DFT results

Compound & Symmetry & System & Method & Remark & Result \\
\hline
GdCu4In & No. 216 & neutral Va_In, 24-atom supercell & DFT (PBEsol) & - & mean radial shift ⟨Δr⟩ of the defect's first neighbours (negative if inward) -0.025 angstrom; max. displacement of host atoms 0.300 angstrom \\
Ba5Bi2P & P-1 & neutral Bi-on-P antisite, 32-atom cell & DFT (r2SCAN) & - & mean radial shift ⟨Δr⟩ of the defect's first neighbours (negative if inward) 0.214 angstrom; max. displacement of host atoms 0.346 angstrom \\
Ba2TaAs3 & Cmcm & neutral Ba vacancy, 24-atom cell & DFT (r2SCAN) & - & mean radial shift ⟨Δr⟩ of the defect's first neighbours (negative if inward) -0.059 angstrom; max. displacement of host atoms 0.447 angstrom \\
MnFeNi14 & No. 123 & neutral Mn_Ni (site 2 of 5), 32-atom supercell & DFT (r2SCAN) & - & mean radial shift ⟨Δr⟩ of the defect's first neighbours (negative if inward) 0.028 angstrom; max. displacement of host atoms 0.034 angstrom \\
La2Pt3AuAl4 & No. 115 & neutral Va_Pt (5-fold site), 40-atom supercell & DFT (r2SCAN) & - & mean radial shift ⟨Δr⟩ of the defect's first neighbours (negative if inward) 0.141 angstrom; max. displacement of host atoms 0.172 angstrom \\
Sc3AsTe3 & No. 11 & neutral Va_Sc (next to 1 As and 5 Te), 28-atom supercell & DFT (r2SCAN) & - & mean radial shift ⟨Δr⟩ of the defect's first neighbours (negative if inward) -0.045 angstrom; max. displacement of host atoms 0.130 angstrom \\
4H-GeC & - & neutral Ge_C (site 1 of 2), 32-atom supercell & DFT (r2SCAN) & - & mean radial shift ⟨Δr⟩ of the defect's first neighbours (negative if inward) 0.209 angstrom; max. displacement of host atoms 0.283 angstrom \\
BaPd4SnP2 & P4/mmm & neutral P-on-Sn antisite, 32-atom cell & DFT (r2SCAN) & - & mean radial shift ⟨Δr⟩ of the defect's first neighbours (negative if inward) -0.232 angstrom; max. displacement of host atoms 0.254 angstrom \\
LaPd2O4 & No. 88 & neutral Va_Pd, 28-atom supercell & DFT (r2SCAN) & - & mean radial shift ⟨Δr⟩ of the defect's first neighbours (negative if inward) 0.238 angstrom; max. displacement of host atoms 0.347 angstrom \\
Hf4S2Se5Te & Pm & neutral Te vacancy, 48-atom cell & r2SCAN+D3(BJ) & - & mean radial shift ⟨Δr⟩ of the defect's first neighbours (negative if inward) 0.312 angstrom; max. displacement of host atoms 0.321 angstrom \\
Ti3Ir & No. 225 & neutral Va_Ir, 32-atom supercell & DFT (r2SCAN) & - & mean radial shift ⟨Δr⟩ of the defect's first neighbours (negative if inward) -0.155 angstrom; max. displacement of host atoms 0.288 angstrom \\
Ti3AgAl4 & No. 10 & neutral Va_Ti (next to 8 Al and 4 Ti), 32-atom supercell & DFT (r2SCAN) & - & mean radial shift ⟨Δr⟩ of the defect's first neighbours (negative if inward) -0.021 angstrom; max. displacement of host atoms 0.050 angstrom \\
RuCo2Ni3Al6 & No. 107 & neutral Va_Al (site 2 of 3), 24-atom supercell & DFT (r2SCAN) & - & mean radial shift ⟨Δr⟩ of the defect's first neighbours (negative if inward) -0.026 angstrom; max. displacement of host atoms 0.094 angstrom \\
NaCd2GaO4 & No. 121 & neutral Va_Na, 40-atom supercell & DFT (r2SCAN) & - & mean radial shift ⟨Δr⟩ of the defect's first neighbours (negative if inward) 0.176 angstrom; max. displacement of host atoms 0.177 angstrom \\
ScAg2In & No. 225 & neutral Va_Ag, 64-atom supercell & DFT (r2SCAN) & - & mean radial shift ⟨Δr⟩ of the defect's first neighbours (negative if inward) -0.082 angstrom; max. displacement of host atoms 0.149 angstrom \\
LuSi2TaO8 & No. 119 & neutral Va_Si (site 2 of 2), 36-atom supercell & hybrid DFT (HSE06) & - & mean radial shift ⟨Δr⟩ of the defect's first neighbours (negative if inward) -0.253 angstrom; max. displacement of host atoms 0.547 angstrom \\
InAl2Sb3 & Pm & neutral In vacancy (site 1 of 2), 24-atom cell & DFT (r2SCAN) & - & mean radial shift ⟨Δr⟩ of the defect's first neighbours (negative if inward) -0.155 angstrom; max. displacement of host atoms 0.408 angstrom \\
TaPt3S4Se4 & No. 156 & neutral Va_Se (site 4 of 4), 36-atom supercell & r2SCAN+D3(BJ) & - & mean radial shift ⟨Δr⟩ of the defect's first neighbours (negative if inward) -0.020 angstrom; max. displacement of host atoms 0.126 angstrom \\
MnCu2O5 & No. 12 & neutral Va_O (2-fold site), 32-atom supercell & DFT (r2SCAN) & doubtful: the result may have an error that comes from the set-up or the analysis & mean radial shift ⟨Δr⟩ of the defect's first neighbours (negative if inward) 0.215 angstrom \\
ordered MoSe1.5Te0.5 & No. 160 & neutral Va_Mo (next to 6 Se), 24-atom supercell & r2SCAN+rVV10 & - & mean radial shift ⟨Δr⟩ of the defect's first neighbours (negative if inward) 0.006 angstrom; max. displacement of host atoms 0.051 angstrom \\
Y3NbO7 & C2221 & neutral Nb vacancy, 44-atom cell & DFT (r2SCAN) & - & mean radial shift ⟨Δr⟩ of the defect's first neighbours (negative if inward) 0.197 angstrom; max. displacement of host atoms 0.600 angstrom \\
Y2Cu2Ga & No. 12 & neutral Ga_Y, 35-atom supercell & DFT (r2SCAN) & - & mean radial shift ⟨Δr⟩ of the defect's first neighbours (negative if inward) -0.069 angstrom; max. displacement of host atoms 0.286 angstrom \\
MoSTe & No. 156 & neutral Mo_Te (site 1 of 3), 36-atom supercell & r2SCAN+rVV10 & doubtful: the result may have an error that comes from the set-up or the analysis & mean radial shift ⟨Δr⟩ of the defect's first neighbours (negative if inward) -0.018 angstrom \\
CaAg2 & Imma & neutral Ag-on-Ca antisite, 24-atom cell & DFT (r2SCAN) & - & mean radial shift ⟨Δr⟩ of the defect's first neighbours (negative if inward) -0.046 angstrom; max. displacement of host atoms 0.124 angstrom \\
CaMoO4 & I41/amd & neutral Mo vacancy, 48-atom cell & DFT (r2SCAN) & - & mean radial shift ⟨Δr⟩ of the defect's first neighbours (negative if inward) -0.480 angstrom; max. displacement of host atoms 0.486 angstrom \\
WPt14Pd & No. 123 & neutral Va_Pt (site 4 of 5), 32-atom supercell & DFT (r2SCAN) & - & mean radial shift ⟨Δr⟩ of the defect's first neighbours (negative if inward) -0.070 angstrom; max. displacement of host atoms 0.097 angstrom \\
Mo2CoNi & No. 139 & neutral Co_Mo, 32-atom supercell & DFT (r2SCAN) & - & mean radial shift ⟨Δr⟩ of the defect's first neighbours (negative if inward) -0.035 angstrom; max. displacement of host atoms 0.039 angstrom \\
Cs2Sn2O3 & No. 166 & neutral Va_Sn, 28-atom supercell & DFT (r2SCAN) & - & mean radial shift ⟨Δr⟩ of the defect's first neighbours (negative if inward) 0.360 angstrom; max. displacement of host atoms 0.434 angstrom \\
La6IrTe2 & No. 157 & neutral Va_Te, 27-atom supercell & DFT (r2SCAN) & - & mean radial shift ⟨Δr⟩ of the defect's first neighbours (negative if inward) 0.022 angstrom; max. displacement of host atoms 0.067 angstrom \\
anti-rutile Ti2N & - & neutral Va_N, 24-atom supercell & DFT (r2SCAN) & - & mean radial shift ⟨Δr⟩ of the defect's first neighbours (negative if inward) 0.028 angstrom; max. displacement of host atoms 0.066 angstrom \\
TiPt & P4/mmm & neutral Ti-on-Pt antisite, 32-atom cell & DFT (r2SCAN) & - & mean radial shift ⟨Δr⟩ of the defect's first neighbours (negative if inward) 0.037 angstrom; max. displacement of host atoms 0.141 angstrom \\
Sn3Ge7Si2 & No. 5 & neutral Va_Ge (site 4 of 6), 36-atom supercell & DFT (r2SCAN) & - & mean radial shift ⟨Δr⟩ of the defect's first neighbours (negative if inward) -0.498 angstrom; max. displacement of host atoms 2.150 angstrom \\